Simulation summary

## monoclinic HfO2 [P21/c], Ba on Hf's site next to S on O's site, charge +1, spin 1/2, on the O site with 3 Hf at a mean 2.08 Å, about C1 symmetry, nucleus: Hf with 7 O at 2.09 to 2.27 Å and 1 S at 2.54 Å, 2.54 Å from the atom with the most spin
PBEsol on HSE06 geometries results
remark: this charge is never the stable one
spin density integrated over the atom's Voronoi cell: 0.001 electrons

## 4H-SiC [P6_3mc], antisite silicon on the carbon sublattice next to a substitutional magnesium impurity at the silicon site, 4H polytype, charge +1, spin 1/2, on the hexagonal site of Si and the quasi-cubic site of C, about Cs symmetry, nucleus: Si with 3 C at 1.87 to 1.90 Å and 1 Si at 2.30 Å, 2.3 Å from the atom with the most spin
DD-PBE0 on HSE06 geometries results
remark: this charge is never the stable one
spin density integrated over the atom's Voronoi cell: 0.009 electrons